strontium iron niobate (Sr2FeNbO6) (Fm-3m, cubic), Ni_Fe center, 1 in 4 | r2SCAN+rVV10 (remark: not the ground state) | substitution energy E_sub 1.7 eV
MoPtPd (Imm2, orthorhombic), (110) surface, 11.2 Å film | HISS | calculated band gap 0.0 eV
MgScAu2 (P63/mmc, hexagonal), (11-20) surface, 11.3 Å film | PET-OMAD-S (machine-learned potential) | surface energy γ 1.2 J/m2
MgZrPd2 (P4/mmm, tetragonal), (110) surface, 9.1 Å film | hybrid DFT (HSE06) (remark: doubtful: it includes the strain energy of another functional's geometry) | surface energy γ 1.2 J/m2
ScTaCr4 (F-43m, cubic), Mo_Ta center, 12.5% Mo | hybrid DFT (HSE06) | electronic density of states near the Fermi level (within about 0.4 eV) 0.388 states/eV per atom
MgSiPAs (Cc, monoclinic), (010) surface, 12.4 Å film | SevenNet-l3i5 (machine-learned potential) | surface energy γ 0.7 J/m2
Y2RuCo (Fm-3m, cubic), (110) surface, 11.8 Å film | DFT (r2SCAN) | electronic density of states near the Fermi level (within about 0.2 eV) 0.637 states/eV per atom | near-EF spin polarization -25.85 % | maximum local spin moment 1.701 Bohr magnetons
cadmium cyanamide (CdCN2) (R-3m, rhombohedral), (11-20) surface, 8.8 Å film | hybrid DFT (HSE06) | EA 2.3 eV
lanthanum diarsenide (LaAs2) (P21/c, monoclinic), (001) surface, 15.2 Å film | hybrid DFT (HSE06) | calculated band gap 0.6 eV
Sc2Cu2Bi (P4/mbm, tetragonal), (101) surface, 5.0 Å film | DFT (LDA) | calculated band gap 0.0 eV
ordered In0.875Al0.125Sb (Amm2, orthorhombic), Al_i^{0} center, 32-atom cell, from the pure elements | PET-OMat-S (machine-learned potential) | formation energy 1.5 eV
YSi3 (I4/mmm) | vdW-DF2 | electronic density of states near the Fermi level (within about 0.4 eV) 0.400 states/eV per atom